| crystal | system | functional | remark | result |
|---|---|---|---|---|
| solid C12H27B (SMILES CC(C)(C)B(C(C)(C)C)C(C)(C)C) | molecular crystal, space group P63 | PBE0-D4//rev-vdW-DF2 | the same calculation in rev-vdW-DF2 missed its lab check on differences between like compounds; melting and decomposition are ignored | log10 of the vapor pressure in Pa (0 °C) 3.6; log10 of the vapor pressure in Pa (25 °C) 4.5; log10 of the vapor pressure in Pa (50 °C) 5.3; log10 of the vapor pressure in Pa (100 °C) 6.5; sublimation temperature at a vapor pressure of 1 Torr 242 K |
| BiCl3 as a crystalline solid | molecular crystal, space group Pnma | rev-vdW-DF2 | this method missed its lab check on differences between like compounds; melting and decomposition are ignored; the crystal's bond lengths may be wrong, to judge by measurements; the molecule's bonding changes as it leaves the crystal; this functional's sublimation energies depend on the pseudopotentials | log10 of the vapor pressure in Pa (25 °C) -6.1; log10 of the vapor pressure in Pa (175 °C) 0.8; log10 of the vapor pressure in Pa (225 °C) 2.2; log10 of the vapor pressure in Pa (275 °C) 3.3; sublimation temperature at a vapor pressure of 1 Torr 495 K |
| solid Zr(C6H10NO2)2(OtBu)2 (C6H10NO2 has SMILES CC([O-])=CC(=O)N(C)C) | molecular crystal, space group C2/c, 2 formula units per primitive cell, hypothetical packing copied from the Ti analogue | rev-vdW-DF2 | this method missed its lab check on differences between like compounds; melting and decomposition are ignored; this method overstates metal-organics' vapor pressures, on average over tenfold; this functional's sublimation energies depend on the pseudopotentials | log10 of the vapor pressure in Pa (25 °C) -4.6; log10 of the vapor pressure in Pa (75 °C) -0.8; log10 of the vapor pressure in Pa (125 °C) 2.0; log10 of the vapor pressure in Pa (175 °C) 4.2; sublimation temperature at a vapor pressure of 1 Torr 401 K |
| solid W(C5H12N2S)(CO)5 (C5H12N2S has SMILES CN(C)C(=S)N(C)C) | molecular crystal, space group P21/c, 4 formula units per primitive cell | r²SCAN-D4//rev-vdW-DF2 | the same calculation in rev-vdW-DF2 missed its lab check on differences between like compounds; melting and decomposition are ignored; this method overstates metal-organics' vapor pressures, on average over tenfold | log10 of the vapor pressure in Pa (25 °C) -3.0; log10 of the vapor pressure in Pa (100 °C) 1.3; log10 of the vapor pressure in Pa (150 °C) 3.3; log10 of the vapor pressure in Pa (200 °C) 4.9; sublimation temperature at a vapor pressure of 1 Torr 393 K |
| HfI4 as a crystalline solid | chain structure, space group C2/c, 4 formula units per primitive cell | r²SCAN+rVV10//rev-vdW-DF2 | the same calculation in rev-vdW-DF2 missed its lab check on differences between like compounds; melting and decomposition are ignored; the crystal's vibrations may need more k-points | log10 of the vapor pressure in Pa (25 °C) -3.7; log10 of the vapor pressure in Pa (150 °C) 1.8; log10 of the vapor pressure in Pa (200 °C) 3.1; log10 of the vapor pressure in Pa (250 °C) 4.2; sublimation temperature at a vapor pressure of 1 Torr 435 K |
| SiH3I as a crystalline solid | molecular crystal, space group P21/c, 4 formula units per primitive cell | rev-vdW-DF2 | this method missed its lab check on differences between like compounds; melting and decomposition are ignored; this functional's sublimation energies depend on the pseudopotentials | log10 of the vapor pressure in Pa (-100 °C) -0.5; log10 of the vapor pressure in Pa (-50 °C) 2.5; log10 of the vapor pressure in Pa (0 °C) 4.4; log10 of the vapor pressure in Pa (25 °C) 5.1; sublimation temperature at a vapor pressure of 1 Torr 215 K |
| solid Mo2Cl10 | molecular crystal, space group Pnma, 4 formula units per primitive cell | PBE0-D4//rev-vdW-DF2 | the same calculation in rev-vdW-DF2 missed its lab check on differences between like compounds; melting and decomposition are ignored; the crystal's vibrations may need more k-points; the crystal's electronic state is unsure | log10 of the vapor pressure in Pa (25 °C) 0.9; log10 of the vapor pressure in Pa (50 °C) 2.0; log10 of the vapor pressure in Pa (100 °C) 3.7; log10 of the vapor pressure in Pa (150 °C) 5.0; sublimation temperature at a vapor pressure of 1 Torr 326 K |
| solid Ga2(C2H7N2)2H4 (C2H7N2 has SMILES CN(C)[NH-]) | molecular crystal, space group Cc, 2 formula units per primitive cell | r²SCAN-D4//rev-vdW-DF2 | the same calculation in rev-vdW-DF2 missed its lab check on differences between like compounds; melting and decomposition are ignored; this method overstates metal-organics' vapor pressures, on average over tenfold | log10 of the vapor pressure in Pa (25 °C) -0.2; log10 of the vapor pressure in Pa (75 °C) 2.1; log10 of the vapor pressure in Pa (125 °C) 3.8; sublimation temperature at a vapor pressure of 1 Torr 349 K |
| solid Sn(C10H18P2) (C10H18P2 has SMILES CC(C)(C)C1=PC(C(C)(C)C)=P1) | molecular crystal, space group C2/c, 2 formula units per primitive cell | r²SCAN+rVV10//rev-vdW-DF2 | the same calculation in rev-vdW-DF2 missed its lab check on differences between like compounds; melting and decomposition are ignored | log10 of the vapor pressure in Pa (25 °C) -2.6; log10 of the vapor pressure in Pa (75 °C) 0.0; log10 of the vapor pressure in Pa (125 °C) 1.9; log10 of the vapor pressure in Pa (175 °C) 3.4; sublimation temperature at a vapor pressure of 1 Torr 405 K |
| solid Ti(C8H11)Br3 (C8H11 has SMILES Cc1cc[c-](C)c1C) | molecular crystal, space group P-1, 2 formula units per primitive cell | r²SCAN+rVV10//rev-vdW-DF2 | the same calculation in rev-vdW-DF2 missed its lab check on differences between like compounds; melting and decomposition are ignored | log10 of the vapor pressure in Pa (25 °C) -2.5; log10 of the vapor pressure in Pa (75 °C) 0.1; log10 of the vapor pressure in Pa (125 °C) 2.1; log10 of the vapor pressure in Pa (175 °C) 3.5; sublimation temperature at a vapor pressure of 1 Torr 400 K |
| solid Zr(C5H4SiMe3)(C7H7) (C5H4SiMe3 has SMILES C[Si](C)(C)c1cc[cH-]c1, C7H7 has SMILES C1=CC=C[CH-]C=C1) | molecular crystal, space group P21/c, 4 formula units per primitive cell | r²SCAN+rVV10//rev-vdW-DF2 | the same calculation in rev-vdW-DF2 missed its lab check on differences between like compounds; melting and decomposition are ignored | log10 of the vapor pressure in Pa (25 °C) -3.6; log10 of the vapor pressure in Pa (75 °C) -0.6; log10 of the vapor pressure in Pa (125 °C) 1.6; log10 of the vapor pressure in Pa (175 °C) 3.2; sublimation temperature at a vapor pressure of 1 Torr 414 K |
| solid Hf(C8H13O3)4 (C8H13O3 has SMILES CC([O-])=CC(=O)OC(C)(C)C) | molecular crystal, space group I41/a, 2 formula units per primitive cell, hypothetical packing copied from the Zr analogue | rev-vdW-DF2 | this method missed its lab check on differences between like compounds; melting and decomposition are ignored; this method overstates metal-organics' vapor pressures, on average over tenfold; a very soft mode may overstate the entropy and pressure; this functional's sublimation energies depend on the pseudopotentials | log10 of the vapor pressure in Pa (25 °C) -12.0; log10 of the vapor pressure in Pa (200 °C) 0.4; log10 of the vapor pressure in Pa (250 °C) 2.4; log10 of the vapor pressure in Pa (300 °C) 4.1; sublimation temperature at a vapor pressure of 1 Torr 515 K |
| solid Hf2(C6H18N4Si)2(NMe2)4 (C6H18N4Si has SMILES CN(C)[Si]([N-2])(N(C)C)N(C)C) | molecular crystal, space group P21/c, 2 formula units per primitive cell | rev-vdW-DF2 | this method missed its lab check on differences between like compounds; melting and decomposition are ignored; this method overstates metal-organics' vapor pressures, on average over tenfold; this functional's sublimation energies depend on the pseudopotentials | log10 of the vapor pressure in Pa (25 °C) -11.2; log10 of the vapor pressure in Pa (175 °C) -0.4; log10 of the vapor pressure in Pa (225 °C) 1.7; log10 of the vapor pressure in Pa (275 °C) 3.4; sublimation temperature at a vapor pressure of 1 Torr 511 K |
| solid C2H4Cl6Si2 (SMILES Cl[Si](Cl)(Cl)CC[Si](Cl)(Cl)Cl) | molecular crystal, space group P21/c, 2 formula units per primitive cell | rev-vdW-DF2 | this method missed its lab check on differences between like compounds; melting and decomposition are ignored; this functional's sublimation energies depend on the pseudopotentials | log10 of the vapor pressure in Pa (0 °C) -0.6; log10 of the vapor pressure in Pa (25 °C) 0.8; log10 of the vapor pressure in Pa (50 °C) 2.0; log10 of the vapor pressure in Pa (100 °C) 3.8; sublimation temperature at a vapor pressure of 1 Torr 327 K |
| solid Os2(C5HF6N2)2(CO)6 (C5HF6N2 has SMILES FC(F)(F)c1cc(C(F)(F)F)[n-]n1) | molecular crystal, space group P-421m, 2 formula units per primitive cell | r²SCAN-D4//rev-vdW-DF2 | the same calculation in rev-vdW-DF2 missed its lab check on differences between like compounds; melting and decomposition are ignored; this method overstates metal-organics' vapor pressures, on average over tenfold | log10 of the vapor pressure in Pa (25 °C) -2.9; log10 of the vapor pressure in Pa (50 °C) -1.3; log10 of the vapor pressure in Pa (100 °C) 1.3; log10 of the vapor pressure in Pa (150 °C) 3.3; sublimation temperature at a vapor pressure of 1 Torr 392 K |
| solid Co(C7H10N2)2(C8H5F3NO)2 (C7H10N2 has SMILES CN(C)c1ccncc1, C8H5F3NO has SMILES [O-]C(=Cc1ccccn1)C(F)(F)F) | molecular crystal, space group P-1, 1 formula unit per primitive cell | r²SCAN+rVV10//rev-vdW-DF2 | the same calculation in rev-vdW-DF2 missed its lab check on differences between like compounds; melting and decomposition are ignored; a free molecule has an imaginary mode; a very soft mode may overstate the entropy and pressure | log10 of the vapor pressure in Pa (25 °C) -20.4; log10 of the vapor pressure in Pa (275 °C) -1.3; log10 of the vapor pressure in Pa (325 °C) 0.6; log10 of the vapor pressure in Pa (375 °C) 2.2; sublimation temperature at a vapor pressure of 1 Torr 645 K |
| Ga(NH3)Cl3 as a crystalline solid | molecular crystal, space group Pbca, 8 formula units per primitive cell, hypothetical packing copied from the Al analogue | rev-vdW-DF2 | this method missed its lab check on differences between like compounds; melting and decomposition are ignored; a free molecule has an imaginary mode; this functional's sublimation energies depend on the pseudopotentials | log10 of the vapor pressure in Pa (25 °C) -3.6; log10 of the vapor pressure in Pa (100 °C) 0.1; log10 of the vapor pressure in Pa (150 °C) 1.8; log10 of the vapor pressure in Pa (200 °C) 3.1; sublimation temperature at a vapor pressure of 1 Torr 434 K |
| Mn(CO)5I as a crystalline solid | molecular crystal, space group Cmcm, 2 formula units per primitive cell | PBE0-D4//rev-vdW-DF2 | the same calculation in rev-vdW-DF2 missed its lab check on differences between like compounds; melting and decomposition are ignored; this method overstates metal-organics' vapor pressures, on average over tenfold | log10 of the vapor pressure in Pa (-50 °C) -3.0; log10 of the vapor pressure in Pa (0 °C) 0.4; log10 of the vapor pressure in Pa (25 °C) 1.6; log10 of the vapor pressure in Pa (50 °C) 2.7; sublimation temperature at a vapor pressure of 1 Torr 309 K |
| solid Zn2(C6H12NS2)4 (C6H12NS2 has SMILES CCN(C(=S)[S-])C(C)C) | molecular crystal, space group P21/c, 2 formula units per primitive cell | r²SCAN+rVV10//rev-vdW-DF2 | the same calculation in rev-vdW-DF2 missed its lab check on differences between like compounds; melting and decomposition are ignored | log10 of the vapor pressure in Pa (25 °C) -10.1; log10 of the vapor pressure in Pa (175 °C) -0.5; log10 of the vapor pressure in Pa (225 °C) 1.4; log10 of the vapor pressure in Pa (275 °C) 3.0; sublimation temperature at a vapor pressure of 1 Torr 520 K |
| solid Ge2H6S (SMILES [GeH3][S][GeH3]) | molecular crystal, space group Pbcn, 8 formula units per primitive cell, hypothetical packing copied from the Si analogue | PBE0-D4//rev-vdW-DF2 | the same calculation in rev-vdW-DF2 missed its lab check on differences between like compounds; melting and decomposition are ignored | log10 of the vapor pressure in Pa (-100 °C) -3.5; log10 of the vapor pressure in Pa (-50 °C) 0.6; log10 of the vapor pressure in Pa (0 °C) 3.1; log10 of the vapor pressure in Pa (25 °C) 4.0; sublimation temperature at a vapor pressure of 1 Torr 252 K |
| Ga2(NiPr2)2H4 as a crystalline solid | molecular crystal, space group C2/c, 2 formula units per primitive cell, hypothetical packing copied from the Al analogue | rev-vdW-DF2 | this method missed its lab check on differences between like compounds; melting and decomposition are ignored; this method overstates metal-organics' vapor pressures, on average over tenfold; a very soft mode may overstate the entropy and pressure; this functional's sublimation energies depend on the pseudopotentials | log10 of the vapor pressure in Pa (25 °C) -3.6; log10 of the vapor pressure in Pa (100 °C) 0.5; log10 of the vapor pressure in Pa (150 °C) 2.4; log10 of the vapor pressure in Pa (200 °C) 3.8; sublimation temperature at a vapor pressure of 1 Torr 416 K |
| solid Ga2(C6H12NO)2(Me)4 (C6H12NO has SMILES CC([O-])=NC(C)(C)C) | molecular crystal, space group P-1, hypothetical packing copied from the Al analogue | r²SCAN-D4//rev-vdW-DF2 | the same calculation in rev-vdW-DF2 missed its lab check on differences between like compounds; melting and decomposition are ignored; this method overstates metal-organics' vapor pressures, on average over tenfold; a free molecule has an imaginary mode | log10 of the vapor pressure in Pa (-25 °C) 0.0; log10 of the vapor pressure in Pa (25 °C) 2.7; log10 of the vapor pressure in Pa (75 °C) 4.6; sublimation temperature at a vapor pressure of 1 Torr 286 K |
| solid SiH4 | molecular crystal, space group P212121, 4 formula units per primitive cell, hypothetical packing copied from the Ge analogue | r²SCAN+rVV10//rev-vdW-DF2 | the same calculation in rev-vdW-DF2 missed its lab check on differences between like compounds; melting and decomposition are ignored; the crystal has an imaginary mode | log10 of the vapor pressure in Pa (-175 °C) 2.8; log10 of the vapor pressure in Pa (-125 °C) 5.7; log10 of the vapor pressure in Pa (25 °C) 8.4; sublimation temperature at a vapor pressure of 1 Torr 91 K |
| Os3(CO)12 as a crystalline solid | molecular crystal, space group P21/c, 4 formula units per primitive cell | rev-vdW-DF2 | this method missed its lab check on differences between like compounds; melting and decomposition are ignored; this method overstates metal-organics' vapor pressures, on average over tenfold; this functional's sublimation energies depend on the pseudopotentials | log10 of the vapor pressure in Pa (25 °C) -1.0; log10 of the vapor pressure in Pa (75 °C) 1.9; log10 of the vapor pressure in Pa (125 °C) 4.0; sublimation temperature at a vapor pressure of 1 Torr 354 K |
| crystalline Cu(acac)2 | molecular crystal, space group P21/c, 2 formula units per primitive cell | r²SCAN-D4//rev-vdW-DF2 | the same calculation in rev-vdW-DF2 missed its lab check on differences between like compounds; melting and decomposition are ignored; this method overstates metal-organics' vapor pressures, on average over tenfold; a very soft mode may overstate the entropy and pressure | log10 of the vapor pressure in Pa (25 °C) -4.5; log10 of the vapor pressure in Pa (100 °C) -0.1; log10 of the vapor pressure in Pa (150 °C) 2.0; log10 of the vapor pressure in Pa (200 °C) 3.6; sublimation temperature at a vapor pressure of 1 Torr 428 K |
| Mo(C5H5)(CO)3H as a crystalline solid | molecular crystal, space group P21/c, 4 formula units per primitive cell | r²SCAN+rVV10//rev-vdW-DF2 | the same calculation in rev-vdW-DF2 missed its lab check on differences between like compounds; melting and decomposition are ignored | log10 of the vapor pressure in Pa (0 °C) -1.1; log10 of the vapor pressure in Pa (25 °C) 0.3; log10 of the vapor pressure in Pa (50 °C) 1.5; log10 of the vapor pressure in Pa (100 °C) 3.3; sublimation temperature at a vapor pressure of 1 Torr 339 K |
| solid Nb(C9H20N3)(NMe2)4 (C9H20N3 has SMILES CCN=C([N-]C(C)(C)C)N(C)C) | molecular crystal, space group P21/c, 4 formula units per primitive cell, hypothetical packing copied from the Ta analogue | PBE0-D4//rev-vdW-DF2 | the same calculation in rev-vdW-DF2 missed its lab check on differences between like compounds; melting and decomposition are ignored; this method overstates metal-organics' vapor pressures, on average over tenfold | log10 of the vapor pressure in Pa (25 °C) -0.1; log10 of the vapor pressure in Pa (125 °C) 4.1; log10 of the vapor pressure in Pa (175 °C) 5.5; log10 of the vapor pressure in Pa (225 °C) 6.5; sublimation temperature at a vapor pressure of 1 Torr 344 K |
| solid Ru(C5F5)(C5H5) (C5F5 has SMILES Fc1c(F)c(F)[c-](F)c1F) | molecular crystal, space group P21/m, 2 formula units per primitive cell, hypothetical packing copied from the Fe analogue | rev-vdW-DF2 | this method missed its lab check on differences between like compounds; melting and decomposition are ignored; this method overstates metal-organics' vapor pressures, on average over tenfold; this functional's sublimation energies depend on the pseudopotentials | log10 of the vapor pressure in Pa (0 °C) -0.4; log10 of the vapor pressure in Pa (25 °C) 0.9; log10 of the vapor pressure in Pa (50 °C) 2.0; log10 of the vapor pressure in Pa (100 °C) 3.6; sublimation temperature at a vapor pressure of 1 Torr 327 K |
| solid Cu(C14H28N3OS)2 (C14H28N3OS has SMILES CC(C)N(C(=O)N=C([S-])N(C(C)C)C(C)C)C(C)C) | molecular crystal, space group P-1, 1 formula unit per primitive cell | r²SCAN-D4//rev-vdW-DF2 | the same calculation in rev-vdW-DF2 missed its lab check on differences between like compounds; melting and decomposition are ignored; this method overstates metal-organics' vapor pressures, on average over tenfold; a very soft mode may overstate the entropy and pressure | log10 of the vapor pressure in Pa (25 °C) -9.6; log10 of the vapor pressure in Pa (200 °C) 2.2; log10 of the vapor pressure in Pa (250 °C) 4.1; log10 of the vapor pressure in Pa (300 °C) 5.7; sublimation temperature at a vapor pressure of 1 Torr 471 K |
| Ti(C5H5)Cl3 as a crystalline solid | molecular crystal, space group P21/m, 2 formula units per primitive cell | r²SCAN-D4//rev-vdW-DF2 | the same calculation in rev-vdW-DF2 missed its lab check on differences between like compounds; melting and decomposition are ignored; this method overstates metal-organics' vapor pressures, on average over tenfold; a very soft mode may overstate the entropy and pressure | log10 of the vapor pressure in Pa (25 °C) 1.4; log10 of the vapor pressure in Pa (50 °C) 2.4; log10 of the vapor pressure in Pa (100 °C) 4.0; log10 of the vapor pressure in Pa (150 °C) 5.1; sublimation temperature at a vapor pressure of 1 Torr 315 K |
| solid Cu(S2CNMe2)2 | molecular crystal, space group C2/c, 4 formula units per primitive cell | PBE0-D4//rev-vdW-DF2 | the same calculation in rev-vdW-DF2 missed its lab check on differences between like compounds; melting and decomposition are ignored; this method overstates metal-organics' vapor pressures, on average over tenfold; a very soft mode may overstate the entropy and pressure | log10 of the vapor pressure in Pa (25 °C) -7.7; log10 of the vapor pressure in Pa (175 °C) 0.9; log10 of the vapor pressure in Pa (225 °C) 2.5; log10 of the vapor pressure in Pa (275 °C) 3.9; sublimation temperature at a vapor pressure of 1 Torr 485 K |
| solid Al2(tmeda)(Me)6 | molecular crystal, space group P21/c, 2 formula units per primitive cell | r²SCAN-D4//rev-vdW-DF2 | the same calculation in rev-vdW-DF2 missed its lab check on differences between like compounds; melting and decomposition are ignored; this method overstates metal-organics' vapor pressures, on average over tenfold; a very soft mode may overstate the entropy and pressure | log10 of the vapor pressure in Pa (25 °C) -2.7; log10 of the vapor pressure in Pa (100 °C) 1.6; log10 of the vapor pressure in Pa (150 °C) 3.5; log10 of the vapor pressure in Pa (200 °C) 5.1; sublimation temperature at a vapor pressure of 1 Torr 386 K |